DFT results

HSE12 run on Sc4Zn (I4/mmm), (101) surface, 9.6 Å film finished: WF = 3.02 eV
HSE06 run on Sr3Cu2Ge3 (Cmcm), (010) surface, 11.4 Å film finished: WF = 3.10 eV
HSE06 run on GaNbZr (P4/nmm), (100) surface, 5.7 Å film finished: WF = 3.58 eV
PBEsol run on Au₃InSb₂ (I4/mmm), (100) surface, 7.9 Å film finished: WF = 4.67 eV
HSE12s run on Ag₂Ca₃ (P4/mbm), (101) surface, 11.4 Å film finished: WF = 2.97 eV
v2-sregTM run on CCaFe, (100)-oriented film, about 12 Å thick (on the ordered crystal's own axes) finished: WF = 3.46 eV
vdW-DF-C09 run on CIrV₂ (P6₃/mmc), (11-20) surface, 7.1 Å film finished: WF = 3.97 eV
optB88-vdW run on Ge₂Pd₂Y (I4/mmm), (100) surface, 4.2 Å film finished: WF = 4.41 eV
PBEsol run on Al₄HfNi₂Y (Amm2), (010) surface, 10.1 Å film finished: WF = 4.20 eV
PBEsol run on Cu₃Sn (P6₃/mmc), (0001) surface, 8.5 Å film (remark: doubtful) finished: WF = 4.60 eV
HSE12s run on Ba₂CuN₂ (I4/mmm), (100) surface, 6.0 Å film finished: WF = 2.70 eV
r2SCAN+rVV10 run on MoO₂Sc (R-3m), (11-20) surface, 4.5 Å film (remark: doubtful: a missing or small moment may come from starting with too little spin, or none) finished: WF = 2.76 eV
PBEsol run on Sc5Ag4Al (P4/mmm), (110) surface, 4.8 Å film finished: WF = 3.67 eV
LDA run on platinum dialuminide (PtAl₂), (311)-oriented film, about 7 Å thick, with Ni for the outermost Al finished: WF = 4.53 eV
HSE06 run on As₂IrLa, (11-20)-oriented film, about 10 Å thick (on the ordered crystal's own axes), with Y for the outermost La finished: WF = 4.17 eV
PBEsol run on Bi₂MgTe₄, Zr_Bi center in a sheet, 1 in 8 (remark: doubtful) finished: WF = 4.22 eV
rev-vdW-DF2 run on BiHfTe (R-3m), two-dimensional crystal, 2 layers finished: WF = 4.96 eV
r²SCAN run on Au₃CaZn₃, (0001)-oriented film, about 10 Å thick (on the ordered crystal's own axes), with La for the outermost Ca finished: WF = 3.23 eV
PBEsol run on Pd₄Si₄Sr (I4/m), (100) surface, 8.3 Å film finished: WF = 4.24 eV
r2SCAN+SOC run on Hf3PtCu2Zn3 (P-62m), (10-10) surface, 5.9 Å film finished: WF = 3.74 eV
BEEF-vdW run on SrAu2P (I-4m2), (100) surface, 6.5 Å film finished: WF = 3.94 eV
HSE06 run on V3Mo (Cmcm), (001) surface, 6.4 Å film finished: WF = 4.94 eV
HSE03 run on OsSbTe (P21/c), (001) surface, 9.2 Å film (remark: doubtful) finished: WF = 4.80 eV
LDA run on Fe2GeSi (P4/mmm), (110) surface, 9.9 Å film finished: WF = 5.05 eV